Computed values

Q: What does GGA-PBEsol give for trigonal Zn$_{3}$SeTe$_{2}$ (space group P3m1, No. 156) (-2% (0001) biaxial strain)?
A: The m$_{e}$* is 0.09 m₀.

Q: What does GGA-PBE give for monoclinic Ti$_{2}$N$_{2}$O (space group Cc, No. 9) (-1.2% (001) biaxial strain) (remark: doubtful)?
A: The m$_{e}$* is 1.46 m₀.

Q: What does SCAN give for tetragonal Ba$_{3}$HfSn$_{2}$O$_{9}$ (space group P4/mmm, No. 123)?
A: The m$_{e}$* is 0.27 m₀.

Task: estimate the GGA-PBE result for orthorhombic BaCaTi$_{2}$O$_{6}$ (space group Amm2, No. 38) (+1% (001) biaxial strain).
Answer: m$_{e}$* 0.83 m₀

Q: What does r²SCAN+D3(BJ)-ATM give for tetragonal KNbO$_{3}$ (remark: doubtful)?
A: The m$_{e}$* is 0.43 m₀.

Task: estimate the GGA-PBE result for monoclinic YIn$_{2}$Al$_{2}$N$_{5}$ (space group Cm, No. 8).
Answer: m$_{e}$* 0.22 m₀

Task: estimate the PBE+D3(BJ) result for ZrCl4 (space group P2/c) (remark: doubtful).
Answer: m$_{e}$* 3.17 m₀

Q: What does GLLB-SC give for tetragonal CuBS$_{2}$ (space group I-42d, No. 122) (+1.2% (001) biaxial strain)?
A: The m$_{e}$* is 0.42 m₀.

Q: What does r²SCAN give for monoclinic In$_{3}$AlSb$_{2}$As$_{2}$ (space group C2, No. 5)?
A: The m$_{e}$* is 0.04 m₀.

Q: What does LDA give for rhombohedral Cd$_{2}$SnGeO$_{6}$ (space group R3, No. 146)?
A: The m$_{e}$* is 0.19 m₀.

Q: What does r²SCAN give for rhombohedral La$_{2}$LuInO$_{6}$ (space group R3, No. 146)?
A: The m$_{e}$* is 0.49 m₀.

Q: What does GGA-PBEsol give for monoclinic Ge$_{2}$Bi$_{2}$Te$_{5}$ (space group Cm, No. 8) (remark: doubtful: the gap is so narrow that the bands may be inverted)?
A: The m$_{e}$* is 0.14 m₀.

Task: estimate the GGA-PBEsol result for rhombohedral TiSi$_{4}$C$_{5}$ (space group R3m, No. 160) (-2% (0001) biaxial strain).
Answer: m$_{e}$* 1.12 m₀

Task: estimate the LDA result for tetragonal CdMg$_{4}$O$_{5}$ (space group I-4m2, No. 119) (-2.4% (001) biaxial strain).
Answer: m$_{e}$* 0.34 m₀

Q: What does r²SCAN give for monoclinic Mg$_{3}$Zn$_{5}$S$_{8}$ (space group Pm, No. 6)?
A: The m$_{e}$* is 0.23 m₀.

Task: estimate the TPSS result for orthorhombic Cd$_{5}$SeTe$_{4}$ (space group Imm2, No. 44).
Answer: m$_{e}$* 0.07 m₀

Task: estimate the r²SCAN result for 14H-SiC (space group P3m1, No. 156) (+1% (10-10) biaxial strain).
Answer: m$_{e}$* 0.46 m₀
In the lab, unstrained SiC (α, wurtzite, P63mc) shows an electron mass of 0.6 m_e.

Task: estimate the GGA-PBE result for monoclinic GeSi$_{2}$N$_{4}$ (space group Pm, No. 6) (-0.8% (100) biaxial strain).
Answer: m$_{e}$* 0.40 m₀

Task: estimate the GGA-PBE result for orthorhombic MgCo$_{2}$O$_{4}$ (space group Pmmn, No. 59) (-2.4% (100) biaxial strain).
Answer: m$_{e}$* 1.10 m₀

Task: estimate the GGA-PBEsol result for tetragonal La$_{2}$ScAlO$_{6}$ (space group I4/m, No. 87) (+1% (001) biaxial strain).
Answer: m$_{e}$* 0.69 m₀

Q: What does GFN1-xTB (tight binding) give for hexagonal MoWS$_{4}$ (space group P-6m2, No. 187) (+0.8% (0001) biaxial strain) (remark: doubtful: it relaxed to a cell whose proportions differ from the given one's by over 8%)?
A: The m$_{e}$* is 0.82 m₀.

Q: What does rev-vdW-DF2 give for h-BN (space group P63/mmc) (at 1 GPa)?
A: The m$_{e}$* is 0.49 m₀.

Task: estimate the PBEsol+D3 result for trigonal Ga$_{2}$TeSe (space group P3m1, No. 156) (remark: doubtful: the gap is so narrow that the bands may be inverted).
Answer: m$_{e}$* 0.07 m₀

Task: estimate the GGA-PBEsol result for hexagonal TiSiC$_{2}$ (space group P6$_{3}$mc, No. 186).
Answer: m$_{e}$* 0.68 m₀

Q: What does r²SCAN give for Cd3ZnSe4 (space group Pm) (+1.6% uniaxial strain along [100])?
A: The m$_{e}$* is 0.10 m₀.

Q: What does PW91 give for an ultrathin sheet of W$_{2}$Se$_{3}$S (remark: doubtful)?
A: The m$_{e}$* is 0.44 m₀.

Q: What does r²SCAN give for Na$_{2}$SO$_{4}$-V ((001) in-plane biaxial strain of +3%, no out-of-plane cell relaxation)?
A: The m$_{e}$* is 0.53 m₀.

Q: What does GGA-PBEsol give for monoclinic SiO$_{2}$ (space group C2/c, No. 15) (-0.75% (001) biaxial strain)?
A: The m$_{e}$* is 0.90 m₀.
Experimentally, SiO2 (amorphous) has an electron mass of 0.5 m_e (film, tunnelling effective mass, thermally grown thin oxide, Fowler-Nordheim tunnelling).

Task: estimate the GGA-PBEsol result for monoclinic Mg$_{2}$Zn$_{3}$O$_{5}$ (space group Cm, No. 8) (+1.2% (001) biaxial strain).
Answer: m$_{e}$* 0.23 m₀

Task: estimate the GGA-PBE result for Be3CdS2Se2 (space group R3m) (on the lattice of Be3ZnS2Se2).
Answer: m$_{e}$* 0.36 m₀

Q: What does GGA-PBE give for tetragonal GeSc$_{2}$Se$_{2}$Te$_{2}$ (space group I-4m2, No. 119) ([100] axis strained uniaxially by +1.5%) (remark: doubtful: the gap is so narrow that the bands may be inverted)?
A: The m$_{e}$* is 0.33 m₀.

Q: What does optB88-vdW give for cubic CsKAgLaCl$_{6}$ (space group F-43m, No. 216) (remark: doubtful)?
A: The m$_{e}$* is 0.97 m₀.